[BEEF-vdW] Lu3S4 [C2/m] (remark: doubtful: it includes the strain energy of another functional's geometry): E_form = -2.0 eV atom⁻¹
[PET-OMat-S (machine-learned potential)] CdSSe3Sn3 [R3m]: E_form = -0.4 eV atom⁻¹